Calculated properties

- ordered Sr2Ge0.5Si0.5(0001) surface [R-3m]: the study of adsorption in HSE06 (starting from r2SCAN's structures) ΔE_S* (HSE06) -1.97 eV
- SrCa3GeSi(10-1) surface [P21/m]: the study of adsorption in HSE06 (starting from r2SCAN's structures) ΔE_S* (HSE06) -2.50 eV